DFT results

According to r²SCAN+rVV10, ZnGe₂Cl₆ (space group C2/c, no. 15) has an average electron effective mass of 0.86 m₀.